ScAu2P2As [P-6m2] by PBE+D3(BJ) -> DOS near E_F (about ±0.2 eV) 0.287 states/eV per atom
cubic O6 Pb1 Sn2 Sr1 [Fm3̄m] by r2SCAN -> mean atomic volume 13 Å3/atom
Bi2 Ge1 S1 Te3, freestanding sheet by RPBE -> calculated lowest direct bandgap 0.540 eV
HfTiSi2O8 [I-4m2], on the lattice of HfZrSi2O8 by PBE -> lowest optical-branch frequency at the BZ center (negative for an imaginary mode) 156.6 cm^-1, average electronic part of the relative permittivity 4.995
monoclinic NbTe2 [C2/m], +1.6% biaxial strain in the (001) plane by optB86b-vdW -> DOS near E_F (about ±0.2 eV) 0.436 states/eV per atom
rhombohedral O3 Tl1 Y1 [R32] by LDA -> mean atomic volume 14 Å3/atom
Ba2PbTiO6 [Fm-3m] by PBEsol -> total (electronic + ionic) dielectric constant 45
rhombohedral Cu1 Ga1 S1 Te1 [R3m] by PBEsol (remark: doubtful) -> smallest first-neighbour distance of sulfur 2.213 Å